Simulation summary

Q: What does DFT (r2SCAN) give for tetragonal Hf2Ni (#140)?
A: The bulk modulus K is 139 GPa.

Task: estimate the hybrid DFT (HSE06) result for monoclinic ordered Ge0.4375Si0.5625 (#6).
Answer: calculated bandgap energy 0.98 eV

Task: estimate the DFT (r2SCAN) result for NiCu (P-3m1).
Answer: σ_abs/V for a small spherical nanoparticle in water at λ = 400–700 nm 17 μm²/μm³ and σ_abs/V for a small spherical nanoparticle in water at λ = 700–1350 nm 3.6 μm²/μm³

Q: What does DFT (r2SCAN) give for orthorhombic WRh2Cu (#59)?
A: The average interband contribution to Im(ε) in the 800–2500 nm range is 46.

Q: What does r²SCAN+U give for triclinic Mn7V(PO4)12 (#1)?
A: The volume magnetization μ_0M is 0.090 T and the spin polarisation P(E_F) is 96 %.

Task: estimate the DFT (r2SCAN) result for tetragonal SrAu4Al8Si (#139).
Answer: spectral width of the hyperbolic regime 0.00 eV and average interband contribution to Im(ε) in the 800–2500 nm range 39

Task: estimate the DFT (r2SCAN) result for MgScO(BO3) (Pnma).
Answer: energy above the convex hull 0.0 meV atom⁻¹, cohesive energy of the solid 6.55 eV atom⁻¹ and theoretical density 3.35 g/cm3
When MgScO(BO3) (Pnma) is measured, the density is 3.325 g/cm³ (warwickite, X-ray diffraction).

Task: estimate the DFT (r2SCAN) result for tetragonal Nb2Ni2In (#127).
Answer: real part of the dielectric constant at a wavelength of 633 nm 6.0 and imaginary part of the dielectric constant at a wavelength of 633 nm 29

Q: What does DFT (r2SCAN) give for monoclinic Ba3Sn4Ge2 (#12)?
A: The imaginary part of the dielectric constant due to interband transitions at 3 eV is 18 and the imaginary part of the dielectric constant due to interband transitions at 5 eV is 6.9.

Task: estimate the DFT (r2SCAN) result for tetragonal Li2SrPaF8 (#82).
Answer: magnitude of the Pa spin magnetic moment with spin-orbit coupling 0.75 Bohr magnetons and spin contribution to the total magnetic moment with SOC 0.93 μB per formula unit

Q: What does r²SCAN+rVV10 give for monoclinic NpGeBr6 (#12)?
A: The in-plane electron effective mass is 4.9 m_0, the electron DOS effective mass is 9.3 m_0, the effective DOS N_c (T = 300 K) is 7.1e+20 per cm³, the energy difference from the first conduction band to the next with the same spin is 0.05 eV, the valence-band hole effective mass is 1.1 m_0 and the in-plane m_h* is 0.79 m_0.

Task: estimate the DFT (r2SCAN) result for B2 RuAl (Pm-3m).
Answer: ruthenium 4d density of states at the Fermi energy per eV per ruthenium atom 1.32 and aluminum 3p density of states at the Fermi energy per eV per aluminum atom 0.16